| Compound | Symmetry | System | Functional | Remark | Result |
|---|---|---|---|---|---|
| ilmenite NiTiO3 | R-3, rhombohedral | -1.2% biaxial strain in the (0001) plane | rigid-ion Morse (force field) | - | ΔE vs. the undeformed cell 4.015 meV/atom; ⟨σ_∥⟩ (tension positive) -5.226 GPa |
| PtFe | R-3m | -3% biaxial strain in the (0001) plane | MACE-MPA-0 (machine-learned potential) | not the ground state | ΔE vs. the undeformed cell 28.43 meV/atom; ⟨σ_∥⟩ (tension positive) -11.80 GPa |
| BiSb3S6 | - | 2D sheet, +1% uniaxial strain in its plane, at right angles to a shortest lattice vector | PET-MAD-S 1.6 (machine-learned potential) | - | ΔE vs. the undeformed cell 0.150 meV/atom; uniaxial stress (tension positive) 0.129 N/m |
| PdNi3Ge4 | Pm, monoclinic | -0.75% uniaxial strain along [001] | SevenNet-0 (machine-learned potential) | - | ΔE vs. the undeformed cell 0.142 meV/atom; axial stress under uniaxial loading (tensile positive) -0.418 GPa |
| BiSbTe3 | R3m, rhombohedral | +0.75% uniaxial strain along [1-100] | PBE+D4 | - | ΔE vs. the undeformed cell 0.301 meV/atom; axial stress under uniaxial loading (tensile positive) 0.391 GPa |
| In2Ga2AlAs5 | R3m, rhombohedral | +3.6% shear strain between [11-20] and [1-100] | PBEsol | - | ΔE vs. the undeformed cell 3.623 meV/atom; τ 1.305 GPa |
| LaYSc2O6 | P-3m1, trigonal | -1% biaxial strain in the (0001) plane | r²SCAN | - | ΔE vs. the undeformed cell 2.410 meV/atom; ⟨σ_∥⟩ (tension positive) -2.607 GPa |
| zinc-blende ZnSe | F-43m | -1% biaxial strain in the (001) plane | Stillinger-Weber (force field) | - | ΔE vs. the undeformed cell 1.291 meV/atom; ⟨σ_∥⟩ (tension positive) -0.910 GPa |
| AgCuS | Cmcm, orthorhombic | +1.2% uniaxial strain along [100] | r²SCAN | - | ΔE vs. the undeformed cell 0.564 meV/atom; axial stress under uniaxial loading (tensile positive) 0.855 GPa |
| hexagonal Na3Sb | - | +3% uniaxial strain along [1-100], other dimensions held | r²SCAN | - | ΔE vs. the undeformed cell 2.866 meV/atom; axial stress under uniaxial loading (tensile positive) 1.100 GPa |
| zinc-blende GaP | F-43m | -1% uniaxial strain along [110] | PET-OMat-S (machine-learned potential) | - | ΔE vs. the undeformed cell 0.899 meV/atom; axial stress under uniaxial loading (tensile positive) -1.352 GPa |
| AlYO3 | P3m1, trigonal | -1% biaxial strain in the (0001) plane | PBE | - | ΔE vs. the undeformed cell 2.353 meV/atom; ⟨σ_∥⟩ (tension positive) -2.969 GPa |
| InAl2GaS6 | R3 | +2.4% biaxial strain in the (11-20) plane | PET-MAD-S 1.6+D3(BJ) (machine-learned potential) | - | ΔE vs. the undeformed cell 10.89 meV/atom; ⟨σ_∥⟩ (tension positive) 3.795 GPa |
| NbWCN | Pmm2, orthorhombic | -4.5% biaxial strain in the (010) plane | PET-OMat-S (machine-learned potential) | - | ΔE vs. the undeformed cell 117.1 meV/atom; ⟨σ_∥⟩ (tension positive) -39.83 GPa |
| Ti4CoNiCu2 | P4mm, tetragonal | +3.6% biaxial strain in the (110) plane, other dimensions held | SevenNet-l3i5 (machine-learned potential) | - | ΔE vs. the undeformed cell 45.10 meV/atom; ⟨σ_∥⟩ (tension positive) 12.71 GPa |
| Ta2O5 | Cmmm, orthorhombic | +2% uniaxial strain along [010], other dimensions held | PET-OMAD-S (machine-learned potential) | - | ΔE vs. the undeformed cell 6.203 meV/atom; axial stress under uniaxial loading (tensile positive) 7.067 GPa |
| 4H-C | - | -0.8% uniaxial strain along [0001] | PBEsol | - | ΔE vs. the undeformed cell 1.522 meV/atom; axial stress under uniaxial loading (tensile positive) -10.48 GPa |
| In2AlGaO6 | Cm, monoclinic | -1.5% biaxial strain in the (100) plane | SevenNet-0 (machine-learned potential) | - | ΔE vs. the undeformed cell 4.058 meV/atom; ⟨σ_∥⟩ (tension positive) -3.498 GPa |
| SrSnO3 | R-3 | -3% uniaxial strain along [0001] | LAK | - | ΔE vs. the undeformed cell 6.355 meV/atom; axial stress under uniaxial loading (tensile positive) -4.162 GPa |
| AuCuSn2 | P-3m1, trigonal | +3% biaxial strain in the (0001) plane | PET-OMat-S (machine-learned potential) | - | ΔE vs. the undeformed cell 14.13 meV/atom; ⟨σ_∥⟩ (tension positive) 3.416 GPa |
| HfZrO4 | Pmmn, orthorhombic | +1% uniaxial strain along [010] | PET-OMAD-S (machine-learned potential) | - | ΔE vs. the undeformed cell 0.799 meV/atom; axial stress under uniaxial loading (tensile positive) 2.374 GPa |
| CoPd | P3m1, trigonal | +2% biaxial strain in the (11-20) plane | MEAM (force field) | - | ΔE vs. the undeformed cell 10.80 meV/atom; ⟨σ_∥⟩ (tension positive) 6.535 GPa |
| Hf2GeSiO8 | I-4m2, tetragonal | +4.5% shear strain between [110] and [001] | PET-OMAD-S (machine-learned potential) | - | ΔE vs. the undeformed cell 6.713 meV/atom; τ 4.296 GPa |
| AlInGa2Sb4 | Pm, monoclinic | +1.6% biaxial strain in the (001) plane | PET-OMAD-S (machine-learned potential) | - | ΔE vs. the undeformed cell 4.472 meV/atom; ⟨σ_∥⟩ (tension positive) 1.461 GPa |
| 4H-BaMnO3 | - | +1.5% biaxial strain in the (11-20) plane | PET-OMat-S (machine-learned potential) | not the ground state | ΔE vs. the undeformed cell 4.440 meV/atom; ⟨σ_∥⟩ (tension positive) 3.450 GPa |
| Si4Ge3C | P-43m, cubic | +3% biaxial strain in the (111) plane, other dimensions held | PBEsol | - | ΔE vs. the undeformed cell 23.28 meV/atom; ⟨σ_∥⟩ (tension positive) 6.542 GPa |
| NiMoP2 | P63/mmc | +2.4% uniaxial strain along [0001] | MACE-MPA-0 (machine-learned potential) | - | ΔE vs. the undeformed cell 5.413 meV/atom; axial stress under uniaxial loading (tensile positive) 5.279 GPa |
| WMoTe4 | P-6m2, hexagonal | -1.6% uniaxial strain along [1-100] | vdW-DF-cx | - | ΔE vs. the undeformed cell 2.784 meV/atom; axial stress under uniaxial loading (tensile positive) -2.069 GPa |
| Mg2Al5 | I4/mmm, tetragonal | -2.4% uniaxial strain along [110] | PET-OMAD-S (machine-learned potential) | - | ΔE vs. the undeformed cell 2.417 meV/atom; axial stress under uniaxial loading (tensile positive) -1.835 GPa |
| Bi2Sb2Te3Se3 | - | 2D sheet, -1.6% biaxial strain in its plane | PBE | - | ΔE vs. the undeformed cell 3.973 meV/atom; average in-plane stress (tensile positive) -1.215 N/m |
| Sn2OF2 | C2/m | +1% biaxial strain in the (001) plane, other dimensions held | LDA | - | ΔE vs. the undeformed cell 0.943 meV/atom; ⟨σ_∥⟩ (tension positive) 0.904 GPa |
| Pt3PdGeSi3 | Pm | -1% uniaxial strain along [100] | SevenNet-l3i5 (machine-learned potential) | - | ΔE vs. the undeformed cell 0.551 meV/atom; axial stress under uniaxial loading (tensile positive) -1.115 GPa |